DFT results

tetragonal HfZrSn (P4/nmm)
functional: r2SCAN
C11: 125 GPa
C12: 102 GPa
C13: 81.5 GPa
C33: 218 GPa
C44: 42.8 GPa
C66: 73.1 GPa

KBe4(BO3)3 (P2/c)
functional: r2SCAN
C11: 174 GPa
C12: 59.4 GPa
C13: 97.9 GPa
C22: 327 GPa
C23: 72.5 GPa
C33: 185 GPa

orthorhombic MgCu5Al7 (Imm2)
functional: r2SCAN
C44: 58.9 GPa
C55: 54.4 GPa
C66: 56.2 GPa

tetragonal ScMnAu4 (P4/mmm)
functional: r2SCAN
C11: 150 GPa
C12: 120 GPa
C13: 108 GPa
C33: 199 GPa
C44: 47.4 GPa
C66: 85.1 GPa

tetragonal Ba3Ta2S7 (I4/mmm)
functional: r2SCAN+rVV10
C11: 167 GPa
C12: 45.1 GPa
C13: 40.3 GPa
C33: 142 GPa
C44: 28.5 GPa
C66: 38.9 GPa

orthorhombic HfTi2Ge (Cmcm)
functional: r2SCAN
C44: 84.2 GPa
C55: 111 GPa
C66: 86.5 GPa

K2TeClF5 (P21/c)
functional: r2SCAN
C46: -1.9 GPa

monoclinic BaSnO3 (P21/c)
functional: r2SCAN
C11: 143 GPa
C12: 81.7 GPa
C13: 89.9 GPa
C22: 194 GPa
C23: 54.0 GPa
C33: 169 GPa

orthorhombic Ba2OBr2 (Ibam)
functional: r2SCAN+rVV10
C11: 36.2 GPa
C12: 31.3 GPa
C13: 20.2 GPa
C22: 60.2 GPa
C23: 16.0 GPa
C33: 64.6 GPa

Y6Bi2SbTe3 (C2/m)
functional: r2SCAN+rVV10
C11: 147 GPa
C12: 19.8 GPa
C13: 23.8 GPa
C22: 112 GPa
C23: 62.6 GPa
C33: 106 GPa

hexagonal Mo5N6 (P63/mcm)
functional: r2SCAN
C11: 589 GPa
C12: 205 GPa
C13: 150 GPa
C33: 726 GPa
C44: 226 GPa

C18H12CuIN6S2 (P-1)
functional: r2SCAN+rVV10
C24: -8.0 GPa
C25: -2.1 GPa
C26: 1.9 GPa
C34: -9.1 GPa
C35: -5.9 GPa
C36: 1.7 GPa